compound, system, functional, remark, mean Z* of Be [e], mean Z* of Hf [e], mean Z* of Zr [e], mean Z* of O [e]
tetragonal (P42/nmc) Hf0.5Zr0.5O2 with Be on 3.12% of the cation sites and compensating vacancies on 1.56% of the O sites, "stress-free, one quasi-random Zr16Hf15BeO63 cell", r²SCAN+rVV10, "the tetragonal cell is distorted, and is tetragonal only on average; the cell is held, and may deform if free", 2.02, 5.24, 5.34, -2.64